Q: What does DD-PBE0 on HSE06 geometries give for Be on Al's site in α-Al2O3 (R-3c) (charge 0, spin 1/2, about C1 symmetry, nucleus: Al with 6 O at 1.82 to 1.97 Å, 1.87 Å from the atom with the most spin)?
A: The ²⁷Al quadrupolar coupling constant is -2.30 MHz and the spin-up minus spin-down electron count in the atom's Voronoi cell is -0.008 electrons.

Q: What does DD-PBE0 on HSE06 geometries give for oxygen incorporated on the nitrogen sublattice paired with calcium incorporated on the aluminum sublattice in aluminium nitride (charge +1, spin 1/2, about C1 symmetry, nucleus: Al with 4 N at 1.86 to 1.91 Å, 1.91 Å from the atom with the most spin)?
A: The ²⁷Al quadrupolar coupling constant is 6.88 MHz and the spin-up minus spin-down electron count in the atom's Voronoi cell is -0.004 electrons.